Simulation summary

* a-SiO₂ (4.1 OH/nm²), band of the O-H stretch of hydrogen-bonded OH bonded to Si (the lower in wavenumber of 2 such; one mode per cell) at the reacting site before the step O-H* + SiMe2(NMe2)2 → O-SiMe(NMe2)2* + CH4, simulation cell of 1.5 nm²: r2SCAN+rVV10 (remark: not checked against measurements; one small patch, and a learned potential made the glass) absolute IR intensity A per cell (E-field perpendicular to the surface) 0.1 km/mol